Sn₂CGe in R3m by PBE+D3(BJ) → near-Fermi-level density of states (DOS, window half-width ≈ 0.2 eV) 0.193 states/eV per atom, mean Fermi velocity ⟨vF⟩ 4.326 10⁵ m/s
HgZnTe₂ in P3m1, (112̄0) face, 4.5 Å slab by HSEsol → calculated band gap Eg 2.72 eV
fluorite-type strontium dichloride, (1 1 1) face, 12.0 Å slab by DFT (PBE) → electron affinity (EA) 2.27 eV
wurtzite aluminum monophosphide in P6₃mc by rSCAN (remark: doubtful: it includes the strain energy of another functional's geometry) → ΔEf -0.76 eV/atom; vs measured: AlP (F-43m): formation enthalpy -166.5 kJ/mol (single crystal, 298 K)
hcp cobalt metal, (0001) face, 10.1 Å slab by DFT (PBE) → vacuum work function 4.96 eV; vs measured: work function 5.2 eV (single crystal, (0001) face, angle-resolved photoemission)
MgO in Pm-3n by HSE06@PBE → calculated band gap Eg 4.44 eV; vs measured: MgO (Fm-3m): band gap 8.0 eV (probably optical gap)
M'-yttrium orthotantalate, (0 1 0) face, 16.3 Å slab by DFT (PBE) → ionization potential (IP) 7.65 eV
YInAlGaO₆ in R3 by MACE-MPA-0 (machine-learned potential) → bulk modulus B 142 GPa
Mg₃Zn₅Te₈ in Pmm2 by r2SCAN meta-GGA → unit cell dimension a 4.403 Å, unit-cell parameter b 17.71 Å, cell length c 6.253 Å
Mg₃S₂Te in P3m1, substitutional antimony on the magnesium site (Sb(Mg)) (next to 1 S and 3 Te), 1/12 substitution by r2SCAN+rVV10 (remark: doubtful: the moment doesn't fit the electron count, so bands are partly filled on this k-mesh) → calculated largest eigenvalue gap in the neighborhood of the Fermi level 0.743 eV, calculated energy separation between the highest filled and lowest empty states 0.000 eV
Sc3In2N5 in C2/m by PET-OMat-S (machine-learned potential) (remark: without LO-TO splitting) → highest-frequency Γ mode without LO–TO splitting 558 cm-1
IrPtCo₂Ni₄Si₈ in Cm by DFT (PBEsol) → V/N 12.5 Å3/atom